[PBEsol] orthorhombic GaPb3Pd2 (Fmm2) (remark: without LO-TO splitting): highest-frequency Γ mode without LO–TO splitting = 171 cm^-1
[PBEsol] tetragonal PbS3SnZn (I4mm) (remark: without LO-TO splitting): highest-frequency Γ mode without LO–TO splitting = 319 cm^-1